According to r2SCAN + T-matrix and Boltzmann transport, Si at an interstitial site (Si_i) in wurtzite aluminum nitride (P63mc, no. 186) (+2 charge state, 1 × 10²⁰ defects per cm³, excluding scattering by free carriers, isotropic average) (remark: this method missed its lab check on dopants that give free carriers; the defect's scattering is probably a little low; rough, as a distortion around the defect is nearly unstable) has a decrease in the lattice contribution to the thermal conductivity at 300 K of 66 % and a defect-induced thermal resistivity at 300 K of 5.6 m K/kW.
According to r2SCAN+rVV10, wurtzite AlN with Ca on 33.3% of the cation sites and V on 16.7% of the cation sites (stress-free, one quasi-random Al24Ca16V8N48 cell) (remark: this method missed its lab check) has a thickness-extensional coupling factor squared, k_t² of 2.5 %.